First-principles data

Task: estimate the r²SCAN result for ordered Ba0.5Sr0.5Zn in Pmc21, orthorhombic.
Answer: mean Bader basin volume (Ba) 34.9 Å³, mean Bader basin volume (Sr) 26.1 Å³ and mean Bader basin volume (Zn) 36.2 Å³

Task: estimate the r²SCAN with spin–orbit coupling result for BaHgBr4 in I41/a, tetragonal.
Answer: valence spin splitting 0.00 meV, valence spin splitting coefficient α 0.00 eV Å, conduction spin splitting 0.00 meV and conduction spin splitting coefficient α 0.00 eV Å

Task: estimate the r²SCAN result for CaPd6Bi2 in P-3m1.
Answer: states at the Fermi level per eV per atom of its element (Ca 3d) 0.22, states at the Fermi level per eV per atom of its element (Pd 4d) 0.39, states at the Fermi level per eV per atom of its element (Bi 6s) 0.094 and states at the Fermi level per eV per atom of its element (Bi 6p) 0.49

Q: What does r²SCAN+rVV10 give for CaPb2SnBr8 in P2/m, monoclinic?
A: The nearest neighbours (Ca–Br) is 2.89 Å, the nearest neighbours (Sn–Br) is 2.96 Å and the nearest neighbours (Pb–Br) is 3.01 Å.

Task: estimate the r²SCAN result for CaTiIr2 in P4/mmm, tetragonal.
Answer: colour CIELAB (L*) 75, colour CIELAB (a*) 0.00, colour CIELAB (b*) -6 and colour CIELAB (C*) 6

Task: estimate the r²SCAN result for BiRe2O6 in C2/c, monoclinic.
Answer: plasma frequency 2.41 eV, rms Fermi velocity 3.35 ×10⁵ m/s, resistivity times mean free path 30.2 ×10⁻¹⁶ Ω m², lowest plasma frequency 0.76 eV, highest plasma frequency 2.91 eV and resistivity times mean free path along best axis 19.5 ×10⁻¹⁶ Ω m²

Task: estimate the r²SCAN result for ScMg3Zn8 in R3m, rhombohedral.
Answer: absorption of a small sphere in water (400 to 700 nm) 10 μm²/μm³ and absorption of a small sphere in water (700 to 1350 nm) 3.0 μm²/μm³

Q: What does r²SCAN give for FeCoNi4 in P21/m?
A: The volume is 10.8 Å³ per atom.